HSE06 hybrid DFT run on iron monoboride (space group #63), biaxial ε∥ = -1.2%, (001) plane finished: calculated energy gap = 0.00 eV [experiment: unstrained FeB (Pnma): band gap = 0 eV (a metal, no gap)]
EAM (force field) run on Mo₂Ag₂Cu (space group #107), ε_[001] = +1.6%, uniaxial (remark: doubtful: it relaxed to a cell whose proportions differ from the given one's by over 8%) finished: cell volume per atom = 16.5 Å³ per atom
DFT-LDA run on Mo4Pt (space group R-3m) finished: density of states within about 0.2 eV of the Fermi energy = 0.852 states/eV per atom
r²SCAN+SOC run on CaAuSi3 (space group I4mm), on the lattice of CaCuSi3 finished: density of states within about 0.2 eV of the Fermi energy = 0.217 states/eV per atom
SevenNet-0 (machine-learned potential) run on LiMg₂GaS₄ (space group #121) finished: lowest Γ-point phonon frequency excluding acoustic modes (imaginary reported as negative) = 115.6 cm^-1
PBEsol+SOC run on La₂MnO₄ (space group #139), pressurized to 16 GPa finished: density of states within about 0.4 eV of the Fermi energy = 0.210 states/eV per atom, maximum atom-resolved spin moment = 2.622 μB, magnitude of the largest atomic orbital magnetic moment = 0.034 μB
HSE06 hybrid DFT run on SrPdAuSi2 (space group I-4m2), -2.4% uniaxial strain along [110] (remark: doubtful: the k-mesh, or the interpolation on it, may be too coarse; without LO-TO splitting) finished: highest Γ-point phonon frequency = 344 cm^-1
HISS run on Cd4Hg2S3TeSe2 (space group Cm), -3.6% biaxial strain in the (001) plane, other dimensions held finished: calculated minimum direct band gap = 1.082 eV, E_strained − E_unstrained = 30.65 meV atom⁻¹, ⟨σ∥⟩ (tension positive) = -5.263 GPa
PET-OMAD-S (machine-learned potential) run on Ba₂AuO₂Br (space group #166) finished: compression modulus = 44 GPa
r²SCAN+D4 run on B3 beryllium selenide finished: calculated minimum direct band gap = 5.119 eV [experiment: smallest direct gap = 5.5 eV (zincblende, direct gap at zone centre)]
HSE12 run on InAl₂N₃ (space group #164), +1.6% axial strain along [112̄0] at fixed cross-section finished: calculated minimum direct band gap = 4.420 eV
rev-vdW-DF2 run on Pt₃S₂Se₄ (space group #164) finished: lowest Γ-point phonon frequency excluding acoustic modes (imaginary reported as negative) = 28.80 cm^-1
HSE06 hybrid DFT run on HgTlInSnBr₄ (space group #8) finished: formation energy = -0.74 eV per atom
DFT-LDA run on K2SnH6 (space group P-3m1) finished: calculated minimum direct band gap = 0.851 eV
rVV10 run on ordered Hf₀.₇₅Ti₀.₂₅Se₁.₂₅Te₀.₇₅ (space group #156) finished: density of states within about 0.4 eV of the Fermi energy = 0.328 states/eV per atom
GGA-PBEsol run on indium antimonate (space group #63) finished: formation energy = -1.32 eV per atom
HSE06 hybrid DFT run on L12 TiIr₃ finished: calculated energy gap = 0.00 eV
r2SCAN meta-GGA run on silver indium telluride (space group #5) finished: highest Gamma-point phonon wavenumber of the calculated cell = 173.4 cm^-1
r²SCAN+D3(BJ) run on AsSb₃Se₄Te₂ (space group #6) finished: conduction-band effective mass = 0.16 m0
SevenNet-0 (machine-learned potential) run on SrSnO₂ (space group #59) finished: cell volume per atom = 22.8 Å³ per atom
GGA-PBEsol run on Sr₂AgCuAs₂ (space group #187) finished: formation energy = -0.78 eV per atom
MACE-MPA-0 (machine-learned potential) run on Ir₂CuAl (space group #225) finished: isotropic shear modulus μ (Hill approximation) = 97.53 GPa, polycrystalline Young's modulus (Hill) = 257.6 GPa, C11 = 328.2 GPa, C12 = 194.8 GPa, C44 = 125.8 GPa, Hill-averaged Poisson ratio = 0.321
EAM (force field) run on TiTaWMo (space group #35) finished: cell volume per atom = 16.7 Å³ per atom
HSE06 hybrid DFT run on RbAu₃Si (space group #160) finished: calculated minimum direct band gap = 0.304 eV
GGA-PBEsol run on Cs₂AgI (space group #123) finished: cell volume per atom = 43.8 Å³ per atom
r2SCAN meta-GGA run on delafossite YCuO2 (space group R-3m), -1% uniaxial strain along [11-20] finished: εs = 10.2
MACE-MPA-0 (machine-learned potential) run on Ta₃Al₅ (space group #42) finished: isotropic shear modulus μ (Hill approximation) = 50.92 GPa, polycrystalline Young's modulus (Hill) = 137.2 GPa, Hill-averaged Poisson ratio = 0.347, vL (polycrystal) = 5.056 km/s, S-wave velocity of the polycrystalline material = 2.447 km/s, elastic Debye temperature θD = 321.3 K
HSE06+D3(BJ) run on HfZr2Se6 (space group R-3) finished: formation energy = -1.54 eV per atom
PET-OMAD-S (machine-learned potential) run on ordered SnS₀.₂₅Se₀.₇₅ (space group #166) finished: lowest Γ-point phonon frequency excluding acoustic modes (imaginary reported as negative) = 26.63 cm^-1
vdW-DF-cx run on PbLaS₂F (space group #129), keeping the BaLaS₂F lattice (remark: doubtful: the gap is so narrow that the bands may be crossed or inverted) finished: calculated energy gap = 0.13 eV
GGA-PBEsol run on ordered Sc₀.₃₇₅In₀.₃₇₅Ga₀.₂₅N (space group #10), biaxial ε∥ = -2.4%, (010) plane finished: cell volume per atom = 10.9 Å³ per atom
optB88-vdW run on Cu₅AuIn₂ (space group #139) finished: density of states within about 0.2 eV of the Fermi energy = 0.283 states/eV per atom